HSE06 gives Ge4Sn4Se3STe4 [#6] (remark: doubtful: it includes the strain energy of another functional's geometry) a mixing energy relative to GeSnSTe and GeSnSeTe in the R3m structure of -0.281 meV/atom.
HSE06 predicts that Ge2Sn2SeSTe2 [Pm] (remark: doubtful: it includes the strain energy of another functional's geometry) has a mixing energy relative to GeSnSTe and GeSnSeTe in the R3m structure of -1.101 meV/atom.